First-principles data

a Pu2Pt(0 0 1) slab (Pnma, No. 62) (film thickness 9.2 Å) was studied in HSE06, where its density of states within about 0.2 eV of the Fermi level equals 0.554 states/eV per atom, its spin polarisation near the Fermi level equals 45.91 % and its largest spin moment on one atom equals 5.075 μB. As-site S (SAs) in Cs3As (P6_3cm, No. 185) (sublattice concentration 1/6) was studied in HSE06, where its theoretical widest gap near the Fermi level equals 0.231 eV and its theoretical gap between filled and empty levels equals 0.000 eV. Within HSE06, ScIr2Ga4 (R-3m, No. 166) is found to have a theoretical band gap of 0.0 eV. Within PBEsol, Pt substituting for Ir in SrCa2LaIr (P2/m) (1 in 6) is found to have a substitution energy of -1.1 eV. Within r2SCAN, Al-site Ag (AgAl) (next to 10 Al and 2 Mo) in MoAl5 (C2/c, No. 15) (sublattice concentration 1/30) is found to have a substitution energy of 0.5 eV. Within rMS-RPBEl, Hg-site Ag (AgHg) in MgHgSi2P4 (I-4, No. 82) (sublattice concentration 1/5) (remark: doubtful: it includes the strain energy of another functional's geometry) is found to have a substitution energy of 0.7 eV. Ti substituting for Mn in Sr2Mn2O5 (Pbam) (1 in 8) was studied in r2SCAN (remark: not the ground state), where its substitution energy equals -3.4 eV. Within CAM-B3LYP, a neutral O-site vacancy (VO) (site 1 of 2) in TlMo2O2Cl7 (P-1, No. 2) (24-atom simulation cell) (remark: doubtful) is found to have a theoretical widest gap near the Fermi level of 5.059 eV, a theoretical gap between filled and empty levels of 5.059 eV, a net spin moment of the cell of 4 μB and a largest spin moment on one atom of 2.448 μB. Within BLYP, a Sr5Mg(10-10) slab (P-62m, No. 189) (film thickness 12.1 Å) is found to have a surface energy of 0.4 J/m2. Within r2SCAN, a La2Cu3Si(10-10) slab (P6_3/mmc, No. 194) (film thickness 4.8 Å) is found to have a surface energy of 1.0 J/m2. In-site Cd (CdIn) in In3Te4 (P-43m, No. 215) (sublattice concentration 1/12) was studied in LDA, where its density of states within about 0.4 eV of the Fermi level equals 0.385 states/eV per atom. Within PBEsol, Cu-site Ag (AgCu) in HfCu4Al (F-43m, No. 216) (sublattice concentration 1/16) is found to have a density of states within about 0.4 eV of the Fermi level of 0.443 states/eV per atom. Hg substituting for Sc (site 2 of 4) in Sr3Sc4O9 (R3) (1 in 8) was studied in PBEsol, where its theoretical widest gap near the Fermi level equals 2.587 eV and its theoretical gap between filled and empty levels equals 0.000 eV. Within PBEsol, a neutral Ba vacancy in BaPdAgSb2 (P4/nmm) (30-atom cell) is found to have a density of states within about 0.4 eV of the Fermi level of 0.410 states/eV per atom. CoZn8 (P-62m, No. 189) was studied in PBEsol, where its net moment equals 0.0 μB/atom. Within r2SCAN+SOC, a neutral Au-site vacancy (VAu) (9-fold site) in SrMg6Au4 (P-6m2, No. 187) (33-atom supercell, elemental reference states) (remark: doubtful: it includes the strain energy of another functional's geometry) is found to have a defect formation energy of 2.3 eV.